Computed values

Compound	Space group	System	Functional	Result
Mg2O3Zn	-	(10-10) surface slab, around 10 Å thick, {211} surface in the parent cubic setting, substitutional Ca on the outermost Mg sites	PBE+D3	ionization energy 2.9 eV
HfMoN2	P-6m2	-	rVV10	density of states within about 0.4 eV of the Fermi level 0.540 states/eV per atom
BP (boron phosphide)	-	freestanding sheet	PBEsol	electron affinity 4.3 eV
LiGaCl4 (lithium tetrachlorogallate)	C2/m	freestanding sheet, layer count 1	LDA	ionization energy 8.0 eV